DFT results

a-In–Ga–Zn–O with cation ratio In:Ga:Zn = 5:1:3, O atom (bonded to 3 In at 2.05 to 2.26 Å), quenched structure 5, no defects | r²SCAN with semicore states (remark: such values missed their lab check; a learned potential made the glass) | ¹⁷O NMR quadrupolar coupling parameter C_Q: 4.76 MHz
pristine C54 TiSi2(001), C atom (bonded to H and 2 C, and to Ti of the surface) of intact adsorbed RuCp2, coverage 0.64 × 10¹⁴ cm⁻² | r²SCAN ΔSCF on r²SCAN+rVV10 geometries (remark: its lab check passed, but had no case like this; the thin slab distorts; the surface is metastable, as it has a lower form; partly dissociated, with a bond stretched by over 18%; a bond of the surface opens) | C 1s binding energy (referenced to the Fermi level, calibrated to one measured line): 283.69 eV
α-cristobalite SiO2(101) with a single-silanol density of 4.9 nm⁻², band of the Si-O stretch of O bonded to Al and Si (mixed with the Al-O stretch of O bonded to Al and Si; one mode per cell) at the reacting site after the step Al-O-H* + HfCl4 → Al-O-HfCl3* + HCl (earlier: AlMe3 monomer binds at O-H and loses Me as CH4, then H2O replaces the grafted group's Me with OH, releasing CH4 (twice)), cell area 1.6 nm² | rev-vdW-DF2 (remark: not checked against measurements; the product may have lower forms) | infrared intensity per cell for polarization perpendicular to the surface: 140 km/mol
pristine (110) surface of rutile TiO2, ordered monolayer of the sulfonic acid C12H26O3S (R-SO3H → RSO3* + H*, R = dodecyl, H* on a surface anion), Γ = 2.61 molecules nm⁻², 1/cell | rev-vdW-DF2 (remark: this kind of calculation missed its lab check; sensitive to the slab's thickness; such tilts were far too large) | chain tilt θ_t away from the perpendicular to the surface: 62 deg
underdense amorphous InGaZnO4 of density 5.53 g/cm³, O atom (bonded to 1 In and 2 Ga; 3.74 Å from the defect) at interstitial H (charge +1; as a hydroxyl; nearest metals Ga at 2.3 Å, Zn at 2.4 Å, Zn at 2.5 Å, Zn at 2.5 Å and Ga at 2.9 Å) | r2SCAN (remark: not checked against measurements; a learned potential made the glass; without the cell's charged background, about 0.2 eV higher per unit of positive charge; with the core hole its sign may differ) | initial-state ΔBE(O 1s) vs. the O mean in the defect-free film: 0.21 eV | defect-induced initial-state shift in the O 1s binding energy of the same atom: 0.13 eV
amorphous HfO2 film on a monolayer of WSe2, Hf atom (bonded to 6 O at 1.97 to 2.25 Å and 1 F at 2.13 Å; bonded to the added F; 2.3 Å into the amorphous HfO2 from the interface) at an O dangling bond (backed by two Hf) with F in place of the O (charge 0; 1.4 Å into the amorphous HfO2 from the interface) in a stack | HSE06 on HSE06+D3(BJ) geometries (remark: one small model of the interface) | ground-state Hf partial charge from intrinsic atomic orbitals: 1.58 e
Si(001)-(2×1):Cl surface, apart from the reacting sites, reaction PH2C(CH3)3(g) → PH2* + C(CH3)3* (dissociative adsorption) at the two atoms of one dimer (bare Si and bare Si), 2.36 nm² surface cell | RPBE//r²SCAN+rVV10 (remark: not checked against measurements) | precursor-state adsorption energy before reaction (negative = bound): -0.90 eV | energy change on going from the separated reactants to the product: -0.63 eV
hydroxylated bixbyite In2O3(111) surface with 3.4 bridging OH/nm², band of the Hf-O stretch of OH bonded to Hf and In (mixed with the In-O stretch of OH bonded to Hf and In; one mode per cell) at the reacting site after the step O-H* + HfCl4 → O-HfCl3* + HCl, cell area 1.8 nm² | rev-vdW-DF2 (remark: not checked against measurements; noisy force constants; the product may have lower forms) | infrared intensity per cell for polarization perpendicular to the surface: 5.5 km/mol
amorphous In-Zn mixed oxide with a molar In-to-Zn ratio of 2:1, O atom (bonded to 3 In; 2.93 Å from the defect) at an O vacancy (charge 0; the missing O was bonded to 2 In and 1 Zn; nearest metals In at 1.5 Å, In at 1.9 Å, Zn at 2.1 Å, Zn at 3.6 Å and In at 3.6 Å) | LAK on r²SCAN geometries (remark: such values missed their lab check; a learned potential made the glass; includes a lasting rearrangement of the glass) | ¹⁷O NMR quadrupolar coupling parameter C_Q: 4.06 MHz
HCO adsorbed on Ru(0001) precovered with 5.9 Cl per nm², 1.02 nm² cell | RPBE//rev-vdW-DF2 (remark: the same calculation in rev-vdW-DF2 missed its lab check on clean surfaces; an adsorbed state may be short-lived) | weakening of adsorption relative to the clean surface (positive if weaker): 0.27 eV
the reaction Al(N(CH3)2)2(dmap)* → Al(N(CH3)2)2* + dmap* on Al-terminated NiAl(100), dmap: 1-dimethylamino-2-propoxide | harmonic transition-state theory on optB88-vdW//rev-vdW-DF2 (remark: the same calculation in rev-vdW-DF2 missed its lab check on barriers) | decadic logarithm of the forward rate coefficient in s⁻¹ at 200 °C: 8.8 | decadic logarithm of the forward rate coefficient in s⁻¹ at 300 °C: 9.5 | decadic logarithm of the forward rate coefficient in s⁻¹ at 400 °C: 10.1 | 300 °C reverse rate constant per site at unit coverages, log10(k/s⁻¹): 7.9 | log₁₀ of the surface reaction probability per collision from the gas phase at 300 °C: 0.0
cubic Rh [#225], brittle cleavage along a (111) sheet of Ni solutes occupying Rh lattice sites, Ni coverage 4.0 atoms nm⁻² or 1 per 4 primitive 1×1 cells, no net cell charge, cleavage through a 2.19 Å interlayer gap, Ni on the relaxed free surface after separation | r2SCAN (remark: r2SCAN probably overstates the clean faces' magnetism) | work function (of the face with Ni): 4.96 eV
reaction Hf(N(CH3)2)2Cp(NH)* → Hf(N(CH3)2)Cp(NH)* + N(CH3)2* on Hf/N-terminated HfN(100) | rev-vdW-DF2 (remark: this method puts whole depositions too far uphill) | reaction energy with each species adsorbed separately: -0.16 eV
hydroxylated monoclinic HfO2(-111), with 2.3 terminal OH and 2.3 bridging OH per nm², N atom (bonded to 2 C and Sn, and to Hf of the surface; one of 2 alike) of intact adsorbed Sn(NMe2)4, coverage 0.76 per nm² | PBEsol ΔSCF on r²SCAN+rVV10 geometries (remark: its lab check passed, but had no case like this; at best metastable, as a reacted form is lower) | N 1s BE (vs. E_vac of the adsorbate-free surface, one-point calibration to experiment): 403.33 eV
a-In–Ga–Zn–O with cation ratio In:Ga:Zn = 10:1:1, O atom (bonded to 2 In and 1 Ga; 2.63 Å from the defect) at an O vacancy with one H 2.3 Å away (charge -1; as H on metal; the missing O was bonded to 3 In; the metals nearest to the vacant site are In at 1.5 Å, In at 1.9 Å, In at 2.3 Å, In at 3.1 Å and In at 3.5 Å) | LAK on r²SCAN geometries (remark: such values missed their lab check; a learned potential made the glass; it may ionize in a larger cell; metals trap two of the electrons, and in HSE06 such forms are almost never as stable as charge +1) | ¹⁷O NMR quadrupolar coupling parameter C_Q: -4.31 MHz
4H-SiC(0001), with one OH on each top Si atom, reaction O-H* + Ti(NMe2)4 → O-Ti(NMe2)3* + HNMe2 (first ligand exchange), 0.98 nm² cell | ωB97M-V//r²SCAN+rVV10 (remark: r2SCAN+rVV10 missed its lab check on barriers; includes a rearrangement after desorption; on the hexagonally stacked one of this polytype's two terraces) | energetic span δE, max(E_j − E_i) with state j after state i, desorption included: 0.33 eV
perovskite PbTiO3 with 1 Zr for Ti in 8 formula units, stress-free, space group P4mm, pseudocubic axes a ≤ b ≤ c, single domain at 0 K and fixed strain | PBEsol (remark: the same calculation in r2SCAN+rVV10 missed its lab check; functionals give different forms of the perovskite cell; the cell is polar, so this may be a frozen ferroelectric's response) | average total (electronic + ionic) dielectric constant: 85.2 | a-axis static dielectric constant: 116 | static κ along the b axis: 116 | static dielectric constant along c: 24.0
amorphous In-Zn mixed oxide with a molar In-to-Zn ratio of 1:1, O atom (neighbours Zn at 2.05 Å (which has 4 O), In at 2.11 Å (4 O), Zn at 2.14 Å (5 O), Zn at 2.14 Å (5 O); 2.36 Å from the defect) at an O vacancy with one H 4.6 Å away (charge -1; as H on metal; the missing O was bonded to 3 In and 1 Zn; the metals nearest to the vacant site are In at 1.7 Å, In at 2.3 Å, In at 2.5 Å, In at 2.5 Å and Zn at 3.5 Å) | r²SCAN ΔSCF (remark: not checked against measurements; a learned potential made the glass; it may ionize in a larger cell; metals trap two of the electrons, and in HSE06 such forms are almost never as stable as charge +1; without the cell's charged background, about 0.2 eV higher per unit of positive charge) | E_B(O 1s) − ⟨E_B(O 1s, defect-free film)⟩: -1.43 eV
threefold-coordinated Si with two O and one Si neighbours and an unpaired dangling bond, near the SiO2/Si(110) interface, 1.4 Å into the amorphous SiO2 from interface 1, total charge 0, reaction: Si-H + HCl → Si-Cl + H2 | r2SCAN (remark: one path at one site in one model; the products have a lower arrangement; only H's modes are counted; not checked against measurements) | ΔE_ZPE‡ (forward, H): -0.066 eV | ZPE correction to the forward barrier (D): -0.047 eV | ΔE_ZPE,rev (H): -0.022 eV | zero-point correction to the reverse barrier with deuterium: -0.016 eV | ZPE correction to the reaction energy (H): -0.044 eV | zero-point vibrational energy (ZPVE) correction to the energy of reaction, deuterium case: -0.031 eV
zinc blende InP, (Mg_In–P_In) defect complex, charge 0, C1 symmetry, local vibrational mode: the highest of 12 found about its light atoms | r2SCAN (remark: further local modes may be missing) | fraction of the mode's kinetic energy localized on the defect's P atom: 0.53 | proportion of the vibrational mode's kinetic energy localised on one phosphorus atom 2.25 Å from the defect's phosphorus: 0.27 | proportion of the vibrational mode's kinetic energy localised on one phosphorus atom 2.30 Å from the defect's phosphorus: 0.07 | proportion of the vibrational mode's kinetic energy localised on one phosphorus atom 2.31 Å from the defect's phosphorus: 0.05 | tilt of the defect P atom's oscillation direction away from ⟨111⟩: 15 deg
reaction Si2Cl6* → 2 SiCl3* on Si-terminated PtSi(011) (axes b < a < c) precovered with 15.8 Si per nm², surface cell area 1.58 nm² | RPBE//rev-vdW-DF2 (remark: the search may have missed a lower arrangement of the layer; DFT didn't follow the whole path; the reactant is unbound in this method, so this means little) | activation energy from the adsorbed reactant: 1.36 eV
one F atom on free-standing graphene with a Stone-Wales defect | transition-state theory on RPBE-D3(0) on r²SCAN+rVV10 geometries (remark: not checked against measurements; bonds of the sheet break open; the atom probably desorbs more easily than it passes; rough, by a factor of ten or more; no tunnelling) | log₁₀(k/s⁻¹) for through-sheet barrier crossing from the landing site at 25 °C: -86.7 | log₁₀(k/s⁻¹) for through-sheet barrier crossing from the landing site at 400 °C: -31.5
wurtzite ZnO, (Cu_Zn–Mg_Zn) defect complex, charge 0, spin 1/2, about C1 symmetry, nucleus: O with 4 Zn at 1.97 to 1.98 Å, 4.94 Å from the atom with the most spin | r²SCAN on HSE06 geometries | oxygen-17 quadrupole coupling constant (QCC): -0.32 MHz | spin density integrated over the atom's Voronoi cell: 0.006 electrons
amorphous Al2O3 film on amorphous InGaZn4O7, Ga atom (bonded to 4 O at 1.83 to 1.90 Å; 3.0 Å from the defect's centre; 3.5 Å into the amorphous InGaZn4O7 from the interface) at an O vacancy (charge +2; 1.0 Å into the amorphous InGaZn4O7 from the interface) in a stack | HSE06 ΔSCF (remark: atoms' shifts narrowly missed their lab check; one small model of the interface; includes a wider rearrangement of the stack) | Ga 2p core-level shift relative to the same atom in the defect-free structure: 0.01 eV
a-In–Ga–Zn–O with cation ratio In:Ga:Zn = 4:1:1, O atom (bonded to 4 In; 3.92 Å from the defect) at an O vacancy with one H 3.7 Å away (charge -1; as H on metal; the missing O was bonded to 4 In; the metals nearest to the vacant site are Ga at 1.7 Å, In at 1.7 Å, In at 1.8 Å, In at 3.2 Å and Zn at 3.6 Å) | r2SCAN (remark: such values missed their lab check; a learned potential made the glass; it may ionize in a larger cell; metals trap two of the electrons, and in HSE06 such forms are almost never as stable as charge +1) | ¹⁷O NMR quadrupolar coupling parameter C_Q: -2.48 MHz | quadrupolar asymmetry parameter η_Q: 0.50
an adlayer of atomic Cl on Al-terminated D023-ZrAl3(110), 1.47 nm² cell | rev-vdW-DF2 (remark: not checked against measurements; the surface itself rearranges; at best metastable in rev-vdW-DF2; may be far too high, as forms that rebuild the surface were set aside) | E_f per adsorbate at 11.6 nm⁻² (average, referenced to Cl2(g)): -2.04 eV
Pd(111) + 15.3 Br/nm² (adsorbed on the bare surface), 0.79 nm² surface cell | r²SCAN+rVV10 (remark: a rebuilt layer, which a real surface needn't reach; from a provisional projection; its electronic state is in doubt; r2SCAN+rVV10's magnetism here may be an artefact) | avg. ICOHP (Pd–Pd back bonds, intact), before modification, surface Pd binding 2 added Br: -0.90 eV | ⟨ICOHP⟩ of intact Pd–Pd backbonds, after modification, surface Pd with 2 added Br: -0.85 eV
CH3OH* → CH2OH* + H* on acac-precovered Mo(321) (1.8 acac/nm²), 1.67 nm² cell, acac: acetylacetonate | harmonic transition-state theory on optB88-vdW//rev-vdW-DF2 (remark: the same calculation in rev-vdW-DF2 missed its lab check on clean surfaces' barriers; the layer has a lower arrangement that the search missed; any barrier to entering the layer is left out) | log10 of the reactive uptake coefficient at 300 °C, excluding site blocking by the layer: -0.4
gas-phase abstraction step Co(TMEDA)Cl2 + OH → Co(CH3N(CH2)CH2CH2N(CH3)CH3)Cl2 + H2O, tmeda: tetramethylethylenediamine | transition-state theory with Eckart tunneling on r²SCAN-D4//ωB97X-D3(BJ) (remark: not checked against measurements; spin-contaminated; a far lower saddle may exist; overstated, as the saddle lies below the reactants) | log10 of the bimolecular rate constant in cm³/(molecule·s) at 100 °C (high-pressure limit): -9.3 | log10 of the bimolecular rate constant in cm³/(molecule·s) at 200 °C (high-pressure limit): -9.2 | log10 of the bimolecular rate constant in cm³/(molecule·s) at 300 °C (high-pressure limit): -9.2 | log10 of the bimolecular rate constant in cm³/(molecule·s) at 400 °C (high-pressure limit): -9.1
clean AlN(10-10) slab, C atom (in C4F3; bonded to F and C, and to N of the surface) of reacted hexafluorobutadiene (split into 3 × F (on Al) and C4F3 (on Al and N)), coverage 1.08 × 10¹⁴ cm⁻² | r²SCAN ΔSCF on r²SCAN+rVV10 geometries (remark: not checked against measurements; other products may be lower) | C 1s BE shift due to initial-state effects (ref. C bound to 2 F and C in C4F6 vapour): -1.03 eV
O_i near the SiO2/4H-SiC(11-20) interface, host a-SiO2, depth from interface 1: 0.6 Å, bonded neighbors: 2 Si at q = +2, 2 Si at q = -2 | HISS (remark: one site in one model; its rebonding leaves an atom further out short of a bond; the defect moves or rebonds away from this site; its depth differs with its charge; the same calculation in HSE06 missed its lab check) | U_eff (q = 0): 1.93 eV
β-Ga2O3, (Ti_Ga–Zn_Ga) defect complex, charge +1, spin 1/2, on the Ga site with 4 O at a mean 1.84 Å and the Ga site with 6 O at a mean 2.00 Å, about C1 symmetry, nucleus: Ti with 6 O at 1.81 to 2.14 Å, part of the defect, 4.65 Å from the atom with the most spin | HSE06 | spin density integrated over the atom's Voronoi cell: 0.000 electrons